Sc4PAsBi2 (space group P2/m)
functional: DFT-r2SCAN
lowest Γ-point phonon frequency excluding acoustic modes (imaginary reported as negative): 71.37 cm-1

ordered SrZn0.5Cd0.5OTe (space group Cm)
functional: DFT-r2SCAN
static dielectric constant ε0: 11.9